Simulation summary

compound	space group	system	method	remark	ionisation energy [eV]	experimental value
MgC2	I4/mmm	(001) surface, 11.2 Å film	LDA	-	7.01	-
Br₂LuO₂Sc	P4mm	two-dimensional structure, 2L	optB88-vdW	doubtful	7.73	-
PbSnO₂ (lead tin oxide)	P2₁/m	two-dimensional structure, 2L	HSE06@PBE	-	4.83	-
ordered Si₀.₅Ge₀.₅	P3̄m1	(112̄0)-oriented surface, H-passivated thin film, t = 11.9 Å	PBE	-	4.46	-
AlGaPSb	R3m	(112̄0)-oriented surface, d_slab = 8.2 Å	LDA	-	5.15	-
anatase (titania)	-	(110)-oriented surface, d_slab = 4.0 Å	HSE06	-	6.97	TiO2 (anatase, I41/amd): ionisation energy = 7.3 eV (valence band maximum relative to vacuum)
moganite (silicon dioxide)	-	(001)-oriented surface, d_slab = 3.4 Å	HSE06@PBE	-	9.73	SiO2 (amorphous): ionisation energy = 9.4 eV
BCa₃N₃	P4/mmm	(110)-oriented surface, d_slab = 10.0 Å	PBEsol	-	2.80	-
ordered Ga₀.₈Al₀.₂P	I4̄	(100)-oriented surface, d_slab = 17.4 Å	PBEsol	-	4.68	-
monoclinic copper germanium sulfide	-	(010)-oriented surface, d_slab = 11.3 Å	B3LYP	-	5.89	-
Ga2NAs	-	(11-20) film, about 7 Å thick (on the ordered crystal's own axes)	PBEsol	-	4.98	-
ordered MgCl₁.₅Br₀.₅	P6̄m2	(112̄0)-oriented surface, d_slab = 4.3 Å	PBEsol	-	7.04	-
SnGe2S3Se3	P31m	sheet, 3 layers	PBE+D3(BJ)	doubtful	5.40	-
AgBiCl₂S	Cmcm	(100)-oriented surface, d_slab = 4.0 Å	PBE	-	6.52	-
sodium tantalum oxide (NaTaO₃)	R3c	(112̄0)-oriented surface, d_slab = 11.0 Å	PBEsol	-	6.54	-
IPZr	-	two-dimensional structure	PBEsol	doubtful	6.40	-
hafnium dioxide (HfO₂)	Pca2₁	(100)-oriented surface, d_slab = 10.5 Å	PBEsol	-	7.09	-
wurtzite ZnS	P63mc	(10-10) surface, 16.2 Å film	HSE06	-	6.57	ZnS (phase not stated): ionisation energy = 7.5 eV (photothreshold)
AsGa₆P₃Sb₂	C2	(100)-oriented surface, d_slab = 18.4 Å	PBE	-	4.81	-
InSb₃Se₃Te₃	Pm	two-dimensional structure, 2L	r2SCAN+rVV10	doubtful	5.33	-
AsGaInSb	R3m	(112̄0)-oriented surface, d_slab = 4.4 Å	PBE	-	5.03	-
hexagonal lithium iodide	-	(101̄0)-oriented surface, d_slab = 11.9 Å	PBE+D2	-	6.57	LiI (Fm-3m): ionisation energy = 7.3 eV (photoemission threshold)
SSe₅Sn₃	Cm	two-dimensional structure, 2L	r2SCAN+D3(BJ)	doubtful	6.26	-
corundum-type indium sesquioxide	R3̄c	(0001)-oriented surface, d_slab = 4.9 Å	PBE+D3(BJ)	-	5.48	In2O3 (Ia-3): ionisation energy = 8.15 eV